DFT results

Ag2BeSnTe4 in I-4, (112) surface | r²SCAN+rVV10 (remark: may be polar) | surface energy 0.5 J m-2
Ir1 O6 Sr3 in P21/c | r2SCAN | crystal elongation from the Wulff construction 1.02 | Wulff area fraction of the main facet family 23 % | area-weighted mean surface energy from the Wulff construction 1.119 J m-2 | 5 nm particle formation energy -2.161 eV atom⁻¹ | degree of sphericity of the equilibrium crystal habit 0.94
Cu3 Sc1 Se3 in R-3 | HSE06 | calculated energy band gap 1.7 eV
F8 Rb2 Zn3 in C2/m, (31-1) surface plane | r²SCAN+rVV10 | valence band maximum below the vacuum level 7.5 eV